HSE06 on r²SCAN geometries gives an O atom (bonded to 1 In and 2 Ga; 3.93 Å from the defect) at interstitial H (charge -1; as a hydroxyl; nearest metals Ga at 2.4 Å, In at 2.5 Å, Zn at 2.7 Å, In at 2.9 Å and In at 3.0 Å) in a-InGaZnO4 at a low density of 4.75 g/cm³ (remark: such values missed their lab check; a learned potential made the glass; metals trap two of the electrons, and in HSE06 such forms are almost never as stable as charge +1) a C_Q(¹⁷O) of 5.61 MHz.